Q: What does r2SCAN give for Ba₂PdPt₃Ga₄ (space group P-4m2, #115)?
A: The (V_xx − V_yy)/V_zz at the Ba site is 0.17.

Q: What does r2SCAN give for CaAgAuGa₂ (space group Imm2, #44)?
A: The zz component of the Ag electric-field-gradient tensor in its principal axis system is 1.71 ×10²¹ V/m² and the (V_xx − V_yy)/V_zz at the Ag site is 0.87.

Q: What does r2SCAN+rVV10 give for AuSn₃Sb₂ (space group Immm, #71)?
A: The zz component of the Au electric-field-gradient tensor in its principal axis system is -13.4 ×10²¹ V/m², the (V_xx − V_yy)/V_zz at the Au site is 0.41, the Au quadrupolar coupling constant C_Q (absolute value) is 178 MHz and the highest Au NQR frequency is 91.3 MHz.

Q: What does r2SCAN + SOC give for TaCoAl (space group Cmcm)?
A: The anisotropy constant K is 0.31 MJ/m³ and the magnetocrystalline energy is 0.082 meV per magnetic atom.

Q: What does r2SCAN + SOC give for CoNiB₂ (space group Amm2, #38)?
A: The anisotropy constant K is 0.0074 MJ/m³ and the magnetocrystalline energy is 0.0014 meV per magnetic atom.

Task: estimate the r2SCAN with HSE06 band edges result for W on La's site in La2WO6 (space group Pmn21) (site 4b at 0.16 0.01 0.51, in the growth that favours it most) (remark: further charges may be stable).
Answer: formation energy at the VBM for charge state +3 -7.85 eV, formation energy at the VBM for charge state +2 -4.54 eV and formation energy at the VBM for charge state +1 -0.84 eV

Q: What does r2SCAN + SOC give for FeRh₄Zn₂In (space group P4/mmm, #123)?
A: The orbital magnetic moment of iron with spins along c is 0.062 μB, the orbital magnetic moment of rhodium with spins along c is 0.016 μB, the Fe orbital moment for magnetization along the a axis is 0.055 μB and the Rh orbital moment for magnetization along the a axis is 0.019 μB.

Q: What does r2SCAN give for Ce5Cr2S12 (space group C2/m)?
A: The average QTAIM charge of Ce is 1.98 e, the average QTAIM charge of Cr is 1.43 e and the average QTAIM charge of S is -1.06 e.

Q: What does r2SCAN give for Rb₂AuBrF₈ (space group Immm, #71)?
A: The Au quadrupolar coupling constant C_Q (absolute value) is 246 MHz and the highest Au NQR frequency is 124 MHz.

Q: What does r2SCAN+rVV10 give for P3121 GeO2(10-10) on P63/mmc MoSe2(0001)?
A: The separation work is 0.26 J/m2, the minimum atom–atom distance between film and substrate is 3.23 angstrom and the interfacial dipole energy is 0.05 eV.

Task: estimate the r2SCAN + SOC result for AgFeF₄ (space group Cmcm, #63).
Answer: m_orb(Fe) for M ∥ [0.04 1 0] 0.014 μB and orbital magnetic moment of iron with spins along c 0.013 μB

Q: What does r2SCAN give for Ti₅Ru₄Ir (space group P4/mmm, #123)?
A: The zz component of the Ir electric-field-gradient tensor in its principal axis system is -12.1 ×10²¹ V/m², the (V_xx − V_yy)/V_zz at the Ir site is 0.00, the Ir quadrupolar coupling constant C_Q (absolute value) is 239 MHz and the highest Ir NQR frequency is 120 MHz.

Task: estimate the r2SCAN + SOC result for VMnIr6 (space group P-6m2).
Answer: anisotropy constant K 1.89 MJ/m³ and magnetocrystalline energy 1.3 meV per magnetic atom

Q: What does r2SCAN + SOC give for SrFeAuP (space group P4/nmm, #129)?
A: The orbital magnetic moment of iron with spins along [1 −1 0] is 0.060 μB and the orbital magnetic moment of iron with spins along c is 0.051 μB.

Q: What does r2SCAN with HSE06 band edges give for the point defect Mn_Ni in BaNiO₂ (space group Cmcm, #63) (at the allowed chemical potentials that minimize its formation energy)?
A: The formation energy ΔE_f with the Fermi level at the center of the bandgap is 0.92 eV.

Task: estimate the r2SCAN + SOC result for Lu₂CCl₂ (space group R-3m, #166) (remark: The undoped crystal's own electrons and holes change the coefficient by 10 μV/K or more up to 10¹⁹ per cm³ at 900 K, and the second set's often at heavier doping and lower temperature too. Those values hang on the gap, and on giving electrons and holes the same relaxation time. r2SCAN usually makes a gap too narrow. HSE06 gives these bands a gap of 1.68 eV).
Answer: S_c (undoped, 600 K) 23 μV/K and S_c (undoped, 900 K) -35 μV/K

Q: What does r2SCAN+rVV10 with HSE06 band edges give for rhombohedral GeSb₂Te₄(0001) covered by trigonal La₂O₃(01-11) (remark: this method missed its lab check)?
A: The conduction band discontinuity ΔE_c (positive if higher in La₂O₃) is 3.49 eV.

Task: estimate the r2SCAN result for Cu₃AsO₆ (space group C2/c, #15).
Answer: maximum spin moment within an atomic sphere 0.89 μB and min E(other magnetic orders) − min E(altermagnetic orders) -20 meV per magnetic atom

Task: estimate the r2SCAN + SOC result for VCrRh2 (space group P4/mmm).
Answer: orbital magnetic moment of vanadium with spins along c -0.003 μB, orbital magnetic moment of chromium with spins along c -0.003 μB, orbital magnetic moment of rhodium with spins along c 0.003 μB, V orbital moment for magnetization along the a axis -0.010 μB, Cr orbital moment for magnetization along the a axis 0.003 μB and Rh orbital moment for magnetization along the a axis 0.005 μB

Task: estimate the r2SCAN + SOC result for LaMnRhSi2 (space group I-4m2).
Answer: m_orb(Mn) for M ∥ [1 0 −0.23] 0.019 μB, m_orb(Rh) for M ∥ [1 0 −0.23] -0.007 μB and Mn orbital moment for magnetization along the b axis 0.019 μB

Task: estimate the r2SCAN + SOC result for Bi₄As₂S₃ (space group P-3m1, #164) (remark: The undoped crystal's own electrons and holes change the coefficient by 10 μV/K or more up to 10¹⁹ per cm³ at 300 K, up to 10²⁰ at 600 K and up to 10²⁰ at 900 K, and the second set's often at heavier doping and lower temperature too. Those values hang on the gap, and on giving electrons and holes the same relaxation time. r2SCAN usually makes a gap too narrow. HSE06 gives these bands a gap of 0.10 eV).
Answer: Seebeck tensor component S_aa at 600 K without doping 19 μV/K and Seebeck tensor component S_aa at 900 K without doping -1 μV/K

Q: What does r2SCAN give for CaPdAu₄ (space group F-43m, #216)?
A: The zz component of the Au electric-field-gradient tensor in its principal axis system is -25.1 ×10²¹ V/m², the (V_xx − V_yy)/V_zz at the Au site is 0.00, the Au quadrupolar coupling constant C_Q (absolute value) is 332 MHz and the highest Au NQR frequency is 166 MHz.

Q: What does r2SCAN + SOC give for Ti₄Fe₂Si₅ (space group Ibam, #72)?
A: The Fe orbital moment for magnetization along the a axis is 0.045 μB and the orbital magnetic moment of iron with spins along c is 0.046 μB.

Q: What does r2SCAN give for the 193Ir Mössbauer spectrum of Sc₂IrSi (space group P2₁/m, #11)?
A: The Ir quadrupole splitting is -3.32 mm/s, the zz component of the Ir electric-field-gradient tensor in its principal axis system is -20.0 ×10²¹ V/m² and the (V_xx − V_yy)/V_zz at the Ir site is 0.68.

Q: What does HSE06 give for the point defect P_Si in chalcopyrite CdSiSb₂?
A: The transition level ε(0/+) measured from the VBM is 0.75 eV, the transition level ε(0/+) measured down from the CBM is 0.19 eV, the transition level ε(−/0) measured from the VBM is 0.80 eV and the transition level ε(−/0) measured down from the CBM is 0.14 eV.

Q: What does r2SCAN give for the 193Ir Mössbauer spectrum of Mg₃IrGa₃ (space group C2/m, #12)?
A: The Ir quadrupole splitting is -2.78 mm/s, the zz component of the Ir electric-field-gradient tensor in its principal axis system is -17.7 ×10²¹ V/m² and the (V_xx − V_yy)/V_zz at the Ir site is 0.34.

Q: What does r2SCAN give for Co₃MnN₄ (space group I-42m, #121)?
A: The θ_CW is -1190 K.

Q: What does HSE06 + SOC give for electrons in MgZn4Se5 (space group P3m1)?
A: The thermoelectric power at 900 K and a carrier density of 1e+18 cm⁻³ is -389 μV/K, the thermoelectric power at 900 K and a carrier density of 1e+19 cm⁻³ is -201 μV/K and the thermoelectric power at 900 K and a carrier density of 1e+20 cm⁻³ is -71 μV/K.

Task: estimate the r2SCAN result for NaAuO (space group I4/mmm, #139).
Answer: zz component of the Au electric-field-gradient tensor in its principal axis system -36.5 ×10²¹ V/m² and (V_xx − V_yy)/V_zz at the Au site 0.18

Q: What does r2SCAN+U give for Na3Ni(CO3)(PO4) (space group P21/m) (at 300 K)?
A: The percent of heat-carrying phonon scattering due to four-phonon processes is 14 and the coherences' conductivity κ_C as a percentage of total lattice thermal conductivity is 23.

Q: What does r2SCAN give for IrPd2Zn3Ga3 (space group P-62m)?
A: The zz component of the Ir electric-field-gradient tensor in its principal axis system is 10.1 ×10²¹ V/m², the (V_xx − V_yy)/V_zz at the Ir site is 0.00, the Ir quadrupolar coupling constant C_Q (absolute value) is 198 MHz and the highest Ir NQR frequency is 99.2 MHz.

Task: estimate the r2SCAN result for BaCuAuGe2 (space group I-4m2).
Answer: zz component of the Au electric-field-gradient tensor in its principal axis system 1.35 ×10²¹ V/m², (V_xx − V_yy)/V_zz at the Au site 0.00, Au quadrupolar coupling constant C_Q (absolute value) 17.9 MHz and highest Au NQR frequency 8.95 MHz